DFT results

formula, functional, remark, result
gas-phase reaction PH2(OiPr) → PH2 + OiPr, ωB97M-V//PBE0-D3(BJ), not checked against measurements, bond strength as the dissociation enthalpy at T = 298 K 337.9 kJ/mol; Gibbs free energy of reaction at 298 K and 1 bar 288 kJ/mol; Gibbs free energy of reaction at 500 K and 1 bar 253 kJ/mol; Gibbs free energy of reaction at 700 K and 1 bar 219 kJ/mol
gas-phase reaction ZrCl3(O2CH) → ZrCl3 + O2CH, r2SCAN-D4//PBE0-D3(BJ), not checked against measurements, bond strength as the dissociation enthalpy at T = 298 K 473.4 kJ/mol